{"formula": "Fe8Co2Ga(10-1)", "sg": "C2/m", "xc": "DFT-r2SCAN", "work function [eV]": 4.51}